Calculated properties

formula & symmetry & system & theory & remark & ω$_{max}$(Γ) [cm⁻¹] \\
\hline
GaY$_3$O$_6$ & Cmc2$_1$, #36 & at 8 GPa & DFT (PBEsol) & without LO-TO splitting & 686 \\